Computed values

According to LDA, a (100) slab of ordered W0.5Mo0.5Si2 (space group C2/m, No. 12) (11.7 Å thin film) has a surface energy σ of 2.76 J/m².
According to MS2, a (0001) slab of hcp metallic silver (7.1 Å thin film) (remark: doubtful: it includes the strain energy of another functional's geometry) has a surface energy σ of 1.06 J/m². Experimentally, Ag (Fm-3m) has a mean surface energy of 1.13 J/m² (solid-vapor interface).
At the SevenNet-0 (machine-learned potential) level, a (11-20) slab of Si3CGe2 (space group P3m1, No. 156) (7.3 Å thin film) shows a surface energy σ of 0.46 J/m².
According to EAM (force field), a (100) slab of TaPt3 (space group Pmmn, No. 59) (4.6 Å thin film) has a surface energy σ of 1.79 J/m².
At the PBE level, a (010) slab of Ga2GeSiO7 (space group Cm, No. 8) (4.1 Å thin film) (remark: doubtful: it includes the strain energy of another functional's geometry) shows a surface energy σ of 1.35 J/m².
At the PBEsol level, a (110) slab of B19 MoIr (10.6 Å thin film) (remark: doubtful: it includes the strain energy of another functional's geometry) shows a surface energy σ of 3.52 J/m².
According to PBEsol, a (001) slab of halite (common salt) (8.4 Å thin film) has a surface energy σ of 0.17 J/m². Experiment gives the (001) surface of NaCl (Fm-3m) a surface energy of 0.3 J/m² ((001) face, extrapolated to 0 K, cleavage or contact angle).
According to r2SCAN, the (001) surface of RhGe (space group Pnma) (13.0 Å film) (remark: doubtful: it includes the strain energy of another functional's geometry) has a surface energy σ of 1.61 J/m².
At the RPBE level, a (010) slab of In3P2As (space group Imm2, No. 44) (6.4 Å thin film) shows a surface energy σ of 0.53 J/m².
At the SevenNet-0 (machine-learned potential) level, a (11-20) slab of ordered Ta0.5Nb0.5C (space group P-6m2, No. 187) (9.1 Å thin film) shows a surface energy σ of 2.30 J/m².
At the PBEsol level, a (100) slab of KCuS2 (space group Cmcm, No. 63) (5.4 Å thin film) shows a surface energy σ of 0.19 J/m².
At the r2SCAN level, a (010) slab of Hf3SiO8 (space group Cmmm, No. 65) (9.9 Å thin film) (remark: doubtful: it includes the strain energy of another functional's geometry) shows a surface energy σ of 1.21 J/m².